Ni4GeSi3 [R3] by vdW-DF-C09 => density of states within about 0.2 eV of the Fermi level 0.353 states/eV per atom
simple cubic Sb by r2SCAN+D3(BJ) (remark: doubtful) => density of states within about 0.2 eV of the Fermi level 0.444 states/eV per atom, mean Fermi velocity 16.75 10⁵ m/s
BeAg2SiC2 [#187] by r2SCAN meta-GGA => density of states within about 0.2 eV of the Fermi level 0.244 states/eV per atom
CoAl3 [#221], +1.2% [111] uniaxial strain by DFT-LDA => density of states within about 0.2 eV of the Fermi level 0.383 states/eV per atom, mean Fermi velocity 5.482 10⁵ m/s, energy relative to the unstrained cell 1.093 meV/atom, uniaxial stress, positive in tension 2.155 GPa
Hf3Mo3Sn2 [R32], -2.4% biaxial strain in the (11-20) plane by DFT (PBEsol) => density of states within about 0.2 eV of the Fermi level 0.877 states/eV per atom, energy relative to the unstrained cell 17.11 meV/atom, mean in-plane stress, positive in tension -6.694 GPa
TiMoCN [#160] by DFT-LDA => density of states within about 0.2 eV of the Fermi level 0.381 states/eV per atom, mean Fermi velocity 5.368 10⁵ m/s
ordered Ga0.5Al0.5Bi [#156] by DFT (PBE) (remark: doubtful) => density of states within about 0.2 eV of the Fermi level 0.037 states/eV per atom
Ge, sheet by DFT (PBEsol) => density of states within about 0.2 eV of the Fermi level 0.146 states/eV per atom
L11 NiCu by WC (remark: doubtful) => density of states within about 0.2 eV of the Fermi level 0.845 states/eV per atom
TaW7 [#12], under biaxial strain of -2.25% in the (001) plane, other dimensions fixed by DFT (PBE) => density of states within about 0.2 eV of the Fermi level 0.387 states/eV per atom, energy relative to the unstrained cell 36.97 meV/atom, mean in-plane stress, positive in tension -17.03 GPa
Hg2SnSe2Te [#156], pressure: 1.5 GPa by DFT (PBEsol) (remark: doubtful) => density of states within about 0.2 eV of the Fermi level 0.227 states/eV per atom
LaHgGa [#187] by DFT (PBEsol) => density of states within about 0.2 eV of the Fermi level 0.754 states/eV per atom, mean Fermi velocity 4.149 10⁵ m/s
WTa3N4 [#164], at the lattice parameters of WMo3N4 by DFT-LDA => density of states within about 0.2 eV of the Fermi level 0.222 states/eV per atom
ordered NiGe0.5Si0.5 [#31], -1.2% [100] uniaxial strain by RPBE => density of states within about 0.2 eV of the Fermi level 0.321 states/eV per atom
Si2HfMo2N5 [#160] by DFT (PBE) => density of states within about 0.2 eV of the Fermi level 0.339 states/eV per atom
Sc2Tl [#194] by AM05 => density of states within about 0.2 eV of the Fermi level 1.412 states/eV per atom
Cu2SeBr2 [#47], pressure: 1 GPa by r2SCAN+rVV10 => density of states within about 0.2 eV of the Fermi level 0.785 states/eV per atom
HgBa2CoO4 [P4/mmm] by DFT (PBE) => density of states within about 0.2 eV of the Fermi level 0.367 states/eV per atom, spin polarisation near the Fermi level -49.57 %, largest spin moment on one atom 1.591 μB
Cu2OSe [#115], -0.8% isotropic strain within the (001) plane by DFT (PBE) => density of states within about 0.2 eV of the Fermi level 0.440 states/eV per atom, mean Fermi velocity 4.592 10⁵ m/s, energy relative to the unstrained cell 0.724 meV/atom, mean in-plane stress, positive in tension -0.821 GPa
TiAl [#129], +3% uniaxial deformation along [110], cell otherwise fixed by DFT (PBE) => density of states within about 0.2 eV of the Fermi level 0.959 states/eV per atom
A15 Nb3Si, pressure: 2 GPa by DFT (PBE) => density of states within about 0.2 eV of the Fermi level 1.329 states/eV per atom
InS [#186] by revPBE (remark: doubtful) => density of states within about 0.2 eV of the Fermi level 0.385 states/eV per atom
GeScGaSe4 [#119], at the lattice parameters of GeScSbSe4 by DFT (PBEsol) => density of states within about 0.2 eV of the Fermi level 0.357 states/eV per atom
VNbCN [R3m], -2.4% biaxial strain in the (0001) plane by DFT (PBE) => density of states within about 0.2 eV of the Fermi level 0.432 states/eV per atom, mean Fermi velocity 4.682 10⁵ m/s, energy relative to the unstrained cell 21.78 meV/atom, mean in-plane stress, positive in tension -14.69 GPa